Simulation summary

Compound & Case & Method & Remark & Si 2p core-level shift relative to the same atom in the defect-free structure [eV] & Si 2p binding-energy shift excluding final-state screening, vs. the same atom with no defect [eV] & Si 2p chemical shift due to final-state effects, relative to the same atom in the defect-free system [eV] \\
\hline
SiO$_{2}$/Si(001) (model 3) & Si atom (bonded to 3 Si at 2.35 to 2.42 Å; 2.0 Å from the defect's centre; 3.9 Å into the Si from the interface) at a Si vacancy (charge 0; 4.8 Å into the Si from the interface) in a stack & PBEsol ΔSCF on HSE06 geometries & atoms' shifts narrowly missed their lab check; one small model of the interface; the frozen core made Si's shifts 12% too large in test molecules & 0.32 & 0.63 & -0.31 \\